- CsKWO2F4 (space group Cm), -1.5% biaxial strain in the (001) plane: r²SCAN+D3(BJ)-ATM orientationally averaged electronic relative permittivity ε$_r$,∞ 2.483, n$_∞$ (orientational average) 1.576
- rhombohedral Y$_3$Lu$_3$WO$_{12}$ (space group R3, #146): r²SCAN+D3(BJ) orientationally averaged electronic relative permittivity ε$_r$,∞ 4.305, n$_∞$ (orientational average) 2.075, optical birefringence (extraordinary minus ordinary) -0.049
- orthorhombic BaCa$_2$ZnO$_4$ (space group Cmmm, #65): r²SCAN+D4 orientationally averaged electronic relative permittivity ε$_r$,∞ 4.101, n$_∞$ (orientational average) 2.025
- rhombohedral Ag$_2$CaPbBr$_6$ (space group R3, #146): DFT (PBEsol) orientationally averaged electronic relative permittivity ε$_r$,∞ 4.824, n$_∞$ (orientational average) 2.196
- monoclinic Sr$_6$SSe$_3$Te$_2$ (space group C2/m, #12): DFT (r2SCAN) orientationally averaged electronic relative permittivity ε$_r$,∞ 4.872, n$_∞$ (orientational average) 2.207
- tetragonal BaWSe$_4$ (space group I4$_1$/amd, #141), under biaxial strain of +1% in the (001) plane: DFT (PBEsol) (remark: doubtful) orientationally averaged electronic relative permittivity ε$_r$,∞ 5.798, n$_∞$ (orientational average) 2.408
- monoclinic K$_2$TiCl$_2$I$_4$ (space group C2/m, #12), keeping the K$_2$HfCl$_2$I$_4$ lattice: DFT (r2SCAN) (remark: doubtful) orientationally averaged electronic relative permittivity ε$_r$,∞ 4.114, n$_∞$ (orientational average) 2.028
- orthorhombic ordered Ac$_2$NOBr$_{0.5}$Cl$_{0.5}$ (space group C222, #21): DFT (r2SCAN) orientationally averaged electronic relative permittivity ε$_r$,∞ 4.703, n$_∞$ (orientational average) 2.169
- Li2SiO3 (space group Cc): r²SCAN+D3(BJ)-ATM orientationally averaged electronic relative permittivity ε$_r$,∞ 2.576, n$_∞$ (orientational average) 1.605 [experiment: Li2SiO3 (amorphous): refractive index = 1.559 (at 589 nm, glass)]
- LaAlSeS (space group Pm): DFT (PBEsol) (remark: doubtful) orientationally averaged electronic relative permittivity ε$_r$,∞ 13.65, n$_∞$ (orientational average) 3.695
- tetragonal ordered Mg$_{0.5}$Cd$_{0.5}$SnP$_2$ (space group I$\bar{4}$, #82): DFT (PBEsol) (remark: doubtful) orientationally averaged electronic relative permittivity ε$_r$,∞ 10.94, n$_∞$ (orientational average) 3.308
- Al2TeS (space group C2/m): r²SCAN+D3(BJ)-ATM orientationally averaged electronic relative permittivity ε$_r$,∞ 6.064, n$_∞$ (orientational average) 2.462